Crystal; Symmetry; Method; Unscreened plasma energy of free electrons [eV]; Least unscreened plasma energy over polarisations [eV]; Lowest plasmon [eV]; Plasmonic quality −ε1/ε2 at 633 nm; Sunlight absorbed by an opaque piece [%]; Daylight through a 10 nm film [%]
Zn2Sn; Imm2; r2SCAN meta-GGA; 6.63; 6.15; 12.80; 0.73; 23; 12